{"compound": "oxygen vacancy near the interface of silicon (001) with Si2N2O", "system": "4.5 Å deep in amorphous Si2N2O measured from interface 1, site bonded to 2 Si atoms, Fermi level at the VBM of Si, O2 molecules as reservoir", "method": "HSE", "remark": "one site in one model; not checked against measurements", "formation energy of the 0 charge state [eV]": 4.45}
{"compound": "RhCp(CO) adsorbed on Rh(100)", "method": "r2SCAN+rVV10//rev-vdW-DF2", "remark": "the same calculation in rev-vdW-DF2 missed its lab check; a ligand is bound by another atom than usual; an adsorbate's ring lies on the surface, and has nearly left its metal", "formation energy (reference phases: Rh(s), CH4(g), H2O(g), H2(g)) [eV]": 5.47}
{"compound": "adsorbed HCO on Mo(110) with preadsorbed N(CH3)2 at 4.5 per nm²", "system": "lateral cell area: 1.12 nm²", "method": "optB88-vdW//rev-vdW-DF2", "remark": "the same calculation in rev-vdW-DF2 missed its lab check on clean surfaces", "ΔE_form with CH4, H2O and H2 gases as the energy reference [eV]": 0.63, "change in adsorbate binding energy from the clean surface (positive = weakened, negative = strengthened) [eV]": 0.48}
{"compound": "vacant oxygen site near the boundary between amorphous SiO2 and the (010) face of β-phase Ga2O3", "system": "3.1 Å into the amorphous SiO2 from interface 1, at a site bonded to 2 Si, Fermi level at the VBM of β-Ga2O3, against O2 molecules", "method": "HISS", "remark": "one site in one model; not checked against measurements", "formation energy of the 0 charge state [eV]": 5.50}
{"compound": "C on Si's site near the interface of nitrided SiO2 on the polar faces of 4H-SiC", "system": "1.9 Å into the amorphous SiO2 from interface 2, the C face, (000-1), of 4H-SiC against nitrided SiO2, at a site bonded to 4 O, Fermi level at the VBM of 4H-SiC, against graphite and Si", "method": "HSE", "remark": "one site in one model; includes a wider rearrangement of the stack; its rebonding leaves an atom further out short of a bond; involves a charge that breaks a bond of the interface's own; not converged with the cell's size; not checked against measurements", "formation energy of the -1 charge state [eV]": 8.18, "formation energy of the -2 charge state [eV]": 10.40}
{"compound": "H atom adsorbed on Ir(211) at a F precoverage of 12.8 nm⁻²", "system": "lateral cell area: 1.09 nm²", "method": "RPBE//rev-vdW-DF2", "remark": "the same calculation in rev-vdW-DF2 missed its lab check on clean surfaces", "E_form (ref. H2(g)) [eV]": -0.08, "change in adsorbate binding energy from the clean surface (positive = weakened, negative = strengthened) [eV]": 0.57}
{"compound": "a Ga vacancy near the interface of pseudomorphic Al0.25Ga0.75N on GaN(0001)", "system": "1.6 Å into the GaN from interface 2, the N face, (000-1), of GaN against Al0.25Ga0.75N, at a site bonded to 4 N, Fermi level at the VBM of GaN, against α-Ga", "method": "HISS", "remark": "one site in one model; the defect moves or rebonds away from this site; a hybrid's energy for a metal is a doubtful reference; not checked against measurements", "formation energy of the +4 charge state [eV]": 4.39, "formation energy of the +3 charge state [eV]": 4.86, "formation energy of the +2 charge state [eV]": 6.49}
{"compound": "CoCl* on Al/Co-terminated CoAl(110) precovered with 5.5 C2H5/nm²", "system": "lateral cell area: 0.91 nm²", "method": "r2SCAN+rVV10//rev-vdW-DF2", "remark": "the same calculation in rev-vdW-DF2 missed its lab check on clean surfaces; the energy of spin polarization is rev-vdW-DF2's; the program warned about an electronic state; the search may have missed a lower arrangement of the layer; the slab's lower magnetic state isn't used", "formation energy referenced to solid Co and gas-phase HCl and H2 [eV]": -0.23}